Computed values

reaction Co(acac)3* + H* → Co(acac)2* + Hacac* on Al/Co-terminated CoAl(110), Hacac: acetylacetone (enol), acac: acetylacetonate / harmonic transition-state theory on optB88-vdW//rev-vdW-DF2 (remark: the same calculation in rev-vdW-DF2 missed its lab check on barriers; a lower minimum lies just before the saddle; DFT didn't follow the whole path) / log10 of the forward rate coefficient in s⁻¹ per surface site at 200 °C, for unit coverages of the reactants -3.5 / log10 of the forward rate coefficient in s⁻¹ per surface site at 300 °C, for unit coverages of the reactants -0.6 / log10 of the forward rate coefficient in s⁻¹ per surface site at 400 °C, for unit coverages of the reactants 1.5
Si, titanium interstitial (Ti_i), charge +1, spin 3/2, about Td symmetry, nucleus: Si with 4 Si at 2.33 to 2.42 Å and 1 Ti at 2.47 Å, 2.47 Å from the atom with the most spin, mean of 4 alike / DD-PBE0 on HSE06 geometries (remark: the isotropic part lacks core polarization) / A_iso(²⁹Si) 3.15 MHz / A_dip(²⁹Si) (A∥ = A_iso + 2A_dip) -0.77 MHz
a-In-Ga-O (cation ratio In:Ga = 1:2), In atom (bonded to 5 O at 2.08 to 2.14 Å), non-defective cell, melt-quench realization 2 / LAK on r2SCAN geometries (remark: such values missed their lab check, which had only other elements; a learned potential made the glass) / nuclear quadrupole interaction constant C_Q(¹¹⁵In) -148 MHz
two-atom system of uncharged Kr and Ag in free space, lowest-energy state found, with respect to the isolated atoms / scalar-relativistic LDA (remark: not checked against measurements) / potential energy of interaction with the atoms 1.3 Å apart 50.56 eV / potential energy of interaction with the atoms 1.4 Å apart 33.12 eV / potential energy of interaction with the atoms 1.5 Å apart 21.69 eV / potential energy of interaction with the atoms 1.6 Å apart 14.13 eV / potential energy of interaction with the atoms 1.8 Å apart 5.865 eV / potential energy of interaction with the atoms 2 Å apart 2.323 eV
pristine Cu(111), reaction Ru(EtCp)2 → C14H17Ru* + H* (by C-H scission; Ru(EtCp)2 = bis(ethylcyclopentadienyl)ruthenium) at a full inhibitor layer of hexanethiol (bound by HexSH → C6H13S* + ½ H2; 6.1 per nm²), less one molecule per cell,, supercell area 1.48 nm², p_gas = 10 Pa / transition-state theory on optB88-vdW//r2SCAN+rVV10 (remark: not checked against measurements; a higher saddle may lie on the way; an unconfirmed saddle; assumes that the H is carried off; the inhibitors move aside, over an unknown barrier; with estimated vibrations) / log10(net TOF / s⁻¹) at 150 °C, without competing reactions -26.2 / log10(net TOF / s⁻¹) at 250 °C, without competing reactions -21.3 / log10(net TOF / s⁻¹) at 350 °C, without competing reactions -17.9
4H-SiC(0001) surface with each topmost Si atom capped by one OH, etch step (*C)3Si(OH) + H2O(g) + H2O(g) → (*C)2Si(OH)2 + *CH + H2O(g) (H2O breaking the Si-C back bond, with a second H2O as the proton's relay), supercell cross-section 0.98 nm² / HSE06-D3(BJ)//r2SCAN+rVV10 (remark: on the hexagonally stacked one of this polytype's two terraces; the saddle covers only a later part of the step) / theoretical thin-slab band gap including surface states at the transition state 3.29 eV
imidazole adsorbed on bare W(110), associative (non-dissociative) adsorption at 0.88 nm⁻² / vdW-DF2 / length of the shortest adsorbate-to-surface N-W bond 2.18 Å
NH3/TiN(100) adsorption system with a bare substrate, associative (non-dissociative) adsorption at 0.86 nm⁻² / r2SCAN+rVV10 (remark: the program warned about an electronic state) / adsorbate charge state from Bader charge analysis (net charge, electron gain negative) 0.04 e / adsorbate-induced work function change -0.54 eV
Si2 adsorbed on Ru(10-15) / optB88-vdW//rev-vdW-DF2 (remark: the same calculation in rev-vdW-DF2 missed its lab check; an adsorbate's atoms are at most weakly bonded to each other) / formation energy referenced to gas-phase SiH4 and H2 -3.98 eV
bare Co(0001), Mo atom (in F5Mo; bonded to 5 F, and to Co of the surface) of reacted MoF6 (split into F5Mo (on Co) and F (on Co)), coverage 1.19 per nm² / r2SCAN+rVV10 (remark: other products may be lower) / smallest bonded Mo–F distance 1.85 Å / d_max(Mo–F) 2.04 Å / Mo–Co bond length to the surface 2.46 Å / vertical distance above the highest heavy atom of the adsorbate-free surface 2.2 Å
alpha-CaF2, oxygen-hydrogen pair (O_F–H_i), most stable geometry for each charge state / DD-r2SCAN (remark: the supercell may bias an open shell's anisotropy; not checked against measurements) / lowest eigenvalue of the elastic dipole tensor in charge state +1, with the Fermi level at the VBM (positive for lattice expansion) 1.3 eV / second-largest principal value of the elastic dipole tensor Pij at q = +1 with the Fermi level at the valence band edge (positive sign for expansion) 3.4 eV / elastic dipole tensor, max. principal value (q = +1, EF at VBM, > 0 for expansion) 8.4 eV
bare TiSi2(001) in the C54 phase, reaction Ru(tmm)(CO)3 → Ru(tmm)(CO)2* + CO* (Ru(tmm)(CO)3 = tricarbonyl(trimethylenemethane)ruthenium) at a full inhibitor layer of acetylacetone (enol) (bound by Hacac → C5H7O2* + H*; 2.6 per nm²), less one molecule per cell,, supercell area 1.57 nm², p_gas = 10 Pa / transition-state theory on optB88-vdW//r2SCAN+rVV10 (remark: not checked against measurements; from a constrained structure, not a true saddle; other bonds change too; the inhibitors move aside, over an unknown barrier; the slab has a lower form; with estimated vibrations) / log10 of the reverse rate constant in s⁻¹ at 250 °C 6.1